First-principles data

[DD-PBE0 on HSE06 geometries] alpha-Al2O3 (space group R-3c), interstitial Co, charge 0, spin 1/2, about C1 symmetry, nucleus: Al with 6 O at 1.89 to 1.95 Å, 2.31 Å from the atom with the most spin (remark: this charge is never the stable one; the isotropic part lacks core polarization): ²⁷Al isotropic hyperfine coupling constant = -14.0 MHz, ²⁷Al anisotropic hyperfine constant b (A∥ = a + 2b) = 1.28 MHz
[PBE0-D3(BJ)//ωB97X-D3(BJ)] exchange reaction MoO2I2(g) + TiCl4(g) → MoO2ClI(g) + TiCl3I(g) (remark: not checked against measurements): ΔH_rxn at 298 K = 11.3 kJ mol⁻¹
[optB88-vdW//rev-vdW-DF2] CH2CH2OH adsorbed on Ru(0001) precovered with hexafluoroacetylacetonate at 1.3 per nm², 1.59 nm² cell, hfac: hexafluoroacetylacetonate (remark: the same calculation in rev-vdW-DF2 missed its lab check on clean surfaces; the clean surface's cell may differ in width): shift in adsorption energy vs. the clean surface (positive if weaker) = -0.46 eV
[rev-vdW-DF2] elementary step SiH3* → SiH2* + H* on RuSi(110) (CsCl structure, Ru/Si termination) precovered with 14.4 Si nm⁻², 0.97 nm² cell (remark: this method missed its lab check on clean surfaces' barriers; the surface itself rearranges; the barrier may be too high, as the path starts above the reactants' lowest state): activation energy (E_a) relative to the adsorbed reactant state = 0.88 eV, E_a,rev (from separately adsorbed products) = 0.97 eV
[DFT-HSE06] α-quartz SiO2 (space group P3221), C on O's site next to interstitial K, net spin 1 μB at charge 0 and 0 μB at charge -1 (remark: from an extrapolated curve; such barriers missed their lab check, and real ones can be far lower): height of the crossing point above the initial-state minimum in the configuration coordinate diagram, hole capture at q = -1 = 2.17 eV
[DFT-r2SCAN] Ga-Zn-O in the amorphous phase (Ga:Zn at. ratio 2:1), O atom (bonded to 3 Ga; 3.72 Å from the defect) at an O vacancy holding one H (charge +1; as H on metal; the missing O was bonded to 2 Ga and 2 Zn; nearest metals Ga at 1.7 Å, Ga at 2.2 Å, Zn at 2.5 Å, Zn at 2.5 Å and Zn at 2.9 Å) (remark: not checked against measurements; a learned potential made the glass; without the cell's charged background, about 0.2 eV higher per unit of positive charge; with the core hole its sign may differ): initial-state O 1s binding energy relative to the average for oxygen in the defect-free film = 0.67 eV, initial-state O 1s core-level binding energy shift relative to the same atom in the defect-free structure = 0.14 eV
[DFT-r2SCAN] amorphous Ga-Zn oxide (Ga:Zn = 1:1), Zn atom (bonded to 4 O; 3.51 Å from the defect) at an O vacancy (charge 0; the missing O was bonded to 2 Ga and 1 Zn; nearest metals Ga at 1.2 Å, Ga at 1.7 Å, Zn at 2.7 Å, Ga at 3.1 Å and Zn at 3.3 Å) (remark: such values missed their lab check; a learned potential made the glass): C_Q(⁶⁷Zn) = 17.6 MHz, quadrupolar asymmetry parameter η_Q = 0.48
[HSE06 ΔSCF on r2SCAN+rVV10 geometries] amorphous HfO2 with 6.7 OH per nm², C atom (bonded to 3 H and N) of intact adsorbed HNEtMe, coverage 0.84 per nm² (remark: its lab check passed, but had no case like this; one small patch, and a learned potential made the glass): C 1s core-level binding energy (CLBE, from the surface's pre-adsorption vacuum level, aligned to one measured peak) = 290.50 eV
[HSE06-D3(BJ)//r2SCAN+rVV10] (001) SnF4 surface, reaction Sn(OCH3)3* + F* + CH3OH(g) → Sn(OCH3)4* + HF(g) at a top Sn atom (originally bonded to 6 F), 1.65 nm² cell (remark: not checked against measurements; a state may be metastable): energy of reaction for ligand uptake = 0.64 eV
[PW6B95-D3(BJ)//ωB97X-D3(BJ)] gas-phase addition MoO2Br2 + SiCl(CH3)3 → MoO(Si(CH3)3(O))Br2Cl (remark: not checked against measurements): H(TS) − H(separated reactants) at 298 K on the singlet (S = 0) surface = 79.0 kJ mol⁻¹
[r2SCAN+rVV10] bare (100) face of TiN, N atom (in C6H18N3Zr; bonded to 2 C and Zr, and to Ti of the surface; one of 2 alike) of the adsorbed product of the step Zr(NMe2)4 → Zr(NMe2)3* + NMe2*, coverage 0.86 per nm² (remark: the program warned about the relaxation's electronic state; the product may have lower forms): N-C bond distance = 1.46 angstrom, N-Zr bond distance = 2.16 angstrom, d(N–Ti_surf) = 2.32 angstrom, Δz above the uppermost heavy atom of the adsorbate-free surface = 2.3 angstrom
[r2SCAN with HSE06 band edges + a polaron self-interaction correction] cubic strontium titanium trioxide (space group Pm-3m), platinum interstitial defect, in the growth that favours it most, with chemical potentials relative to the elements of 0 eV for Pt (remark: a lower state may be missing; not checked against measurements): formation energy E_f of the defect with charge +1 for a Fermi level at the top of the valence band = 3.20 eV